DFT results

formula, space group, system, method, remark, result
Cs₄Rb₂SbBi, P6̄m2, "neutral vacant antimony site, periodic cell with 32 atoms", PBEsol, -, density of states within about 0.4 eV of the Fermi level 0.407 states/eV per atom
Cu₂Sn₃ intermetallic, -, "(0001) surface slab, ~13 Å thick, outermost Sn replaced by Al", PBEsol+SOC, -, work function 4.21 eV
BaAg₅Zn₂ intermetallic, Immm, "(010) facet, 11.4 Å thick film", WC, doubtful: it includes the strain energy of another functional's geometry, surface energy 1.02 J/m²
GaIn₃P₃Sb, Amm2, -, HISS, -, calculated band gap 1.22 eV
V₃Fe₃Al₂ intermetallic, R3m, "neutral vacant iron site (site 3 of 3), relative to the pure elements, supercell of 32 atoms", PET-OMat-S (machine-learned potential), -, formation energy 2.57 eV
(112̄0) Al₃InN₂As₂ surface, P3m1, 9.1 Å thick film, HSE12s, -, calculated band gap 0.83 eV
In7GaP7As, Pm, "neutral In vacancy (site 6 of 7), 32-atom cell", HSE06, "doubtful: the run may have ended in a false, metastable or unconverged electronic or spin state", calculated widest gap near the Fermi level 1.085 eV
orthorhombic silicon disulfide, -, "bromine atom occupying a sulfur lattice site, on 1 of 32 sublattice sites", PBEsol+D3(BJ), -, calculated widest gap near the Fermi level 2.258 eV; calculated gap between filled and empty levels 0.249 eV